{"compound": "AlNi", "space_group": "Pm-3m", "system": "V_Ni–I complex, I coordinated by 8 Al and 6 Ni", "method": "DFT (r2SCAN)", "d_min(I-Al) [Å]": 2.71, "d_min(I-Ni) [Å]": 2.90, "distance from I to the nearest ideal Ni lattice site (vacant) [Å]": 0.00}